{"formula": "Ge1 Hf5 N8", "sg": "Pm", "xc": "optB88-vdW", "computed band gap [eV]": 1.28}
{"formula": "V6CoNi", "sg": "Pm-3", "xc": "MACE-MPA-0 (machine-learned potential)", "formation energy [eV/atom]": -0.16}